DFT results

- tetragonal BRu$_{2}$Sn$_{2}$Sr [P4/mmm]: r2SCAN bulk elastic modulus 110 GPa
- YRuAsO [P4/nmm]: r2SCAN bulk elastic modulus 114 GPa
- Sc2Rh5GeB2 [P4/mbm]: r2SCAN bulk elastic modulus 217 GPa
- ZnNiSnO4 [Imma]: r²SCAN+U bulk elastic modulus 169 GPa